DFT results

CNNbTa (space group R-3m) | r²SCAN | density of states within about 0.2 eV of the Fermi level 0.259 states/eV per atom
B4Mo3Pt (space group Pmmm) | optB88-vdW | reflectance at 589 nm 62.58 % | refractive index at 589 nm 3.209 | extinction coefficient at 589 nm 4.073 | refractive index at 193 nm 1.925 | extinction coefficient at 193 nm 2.338
Au3MoNi (space group C2/c), keeping the MoPt3Ni lattice | r²SCAN | density of states within about 0.2 eV of the Fermi level 0.858 states/eV per atom
As4BaO16SrZr2 (space group C2/m), strained +1.2% in shear between [010] and [001] | PET-OMat-S (machine-learned potential) | energy relative to the unstrained cell 0.238 meV/atom | shear stress 0.368 GPa
LaCuSb2O7Cl (space group P4/mmm) | PBEsol+DMFT | largest lasting moment of a d shell in the paramagnet 0.901 μB | largest instantaneous moment of a d shell 0.968 μB | mass enhancement of the quasiparticles 2.179
Ag2Al3NbW2 (space group Pmm2), external pressure of 3 GPa | r2SCAN+D3(BJ) | computed band gap 0.00 eV
CoCsCuS2 (space group I-4m2), under uniaxial strain of +3% in the [001] direction | GGA-PBEsol | volume 20.6 Å³/atom
HfTiPtS6 (space group P3m1) | vdW-DF3-opt2 (remark: doubtful: the gap is so narrow that the bands may be crossed or inverted) | computed smallest direct gap 0.277 eV
B2NiO6Si (space group R-3) | GAM | net magnetic moment 0.20 μB/atom
Bi2FeO6Sr (space group R3), under uniaxial strain of +1% in the [0001] direction | HSE | net magnetic moment 0.40 μB/atom
MgNiO6Sn2 (space group R3) | SevenNet-l3i5 (machine-learned potential) | elastic constant C44 58.30 GPa | Poisson's ratio (Hill average) 0.308 | longitudinal speed of sound in a polycrystal 6.247 km/s | transverse speed of sound in a polycrystal 3.290 km/s | elastic Debye temperature 483.6 K
Fe13Ir3 (space group P4/mmm) | r²SCAN | computed band gap 0.00 eV